First-principles data

In2S3 (space group No. 36) by r2SCAN -> Kurtz–Perry effective second-harmonic generation coefficient dKP 5.00 pm/V, largest second-harmonic generation d coefficient for all-parallel polarisations 7.84 pm/V, Miller's delta 0.035 pm/V
CdGa4As4S (space group No. 160) by r2SCAN -> Kurtz–Perry effective second-harmonic generation coefficient dKP 82.1 pm/V, largest second-harmonic generation d coefficient for all-parallel polarisations 116 pm/V, Miller's delta 0.101 pm/V
RbLi2(BH4)3 (space group No. 180) by r2SCAN -> Kurtz–Perry effective second-harmonic generation coefficient dKP 0.00 pm/V, largest second-harmonic generation d coefficient for all-parallel polarisations 0.00 pm/V
Au3NbTe4 (space group No. 215) by r2SCAN -> Kurtz–Perry effective second-harmonic generation coefficient dKP 12.0 pm/V, largest second-harmonic generation d coefficient for all-parallel polarisations 16.4 pm/V, RI 3.193, Miller's delta 0.015 pm/V
La3PtGa5O14 (space group P321) by r2SCAN -> Kurtz–Perry effective second-harmonic generation coefficient dKP 1.94 pm/V, largest second-harmonic generation d coefficient for all-parallel polarisations 2.81 pm/V, Miller's delta 0.065 pm/V
SrLaMgNbO6 (space group No. 82) by r2SCAN -> Kurtz–Perry effective second-harmonic generation coefficient dKP 2.75 pm/V, largest second-harmonic generation d coefficient for all-parallel polarisations 3.76 pm/V, Miller's delta 0.070 pm/V
YHfF7 (space group P21) by r2SCAN -> Kurtz–Perry effective second-harmonic generation coefficient dKP 0.03 pm/V, largest second-harmonic generation d coefficient for all-parallel polarisations 0.06 pm/V, Miller's delta 0.020 pm/V
CsSmGeS4 (space group No. 19) by r2SCAN -> Kurtz–Perry effective second-harmonic generation coefficient dKP 0.46 pm/V, largest second-harmonic generation d coefficient for all-parallel polarisations 0.63 pm/V, Miller's delta 0.011 pm/V
AgBS2 (space group No. 122) by r2SCAN -> Kurtz–Perry effective second-harmonic generation coefficient dKP 13.6 pm/V, largest second-harmonic generation d coefficient for all-parallel polarisations 18.5 pm/V, Miller's delta 0.062 pm/V
Ag3NbSe2S2 (space group No. 35) by r2SCAN -> Kurtz–Perry effective second-harmonic generation coefficient dKP 4.10 pm/V, largest second-harmonic generation d coefficient for all-parallel polarisations 6.08 pm/V, Miller's delta 0.056 pm/V
SrGa2As2O7 (space group No. 155) by r2SCAN -> Kurtz–Perry effective second-harmonic generation coefficient dKP 1.54 pm/V, largest second-harmonic generation d coefficient for all-parallel polarisations 2.23 pm/V, Miller's delta 0.173 pm/V
MgZrO3 (space group No. 161) by r2SCAN -> Kurtz–Perry effective second-harmonic generation coefficient dKP 3.56 pm/V, largest second-harmonic generation d coefficient for all-parallel polarisations 7.97 pm/V, Miller's delta 0.130 pm/V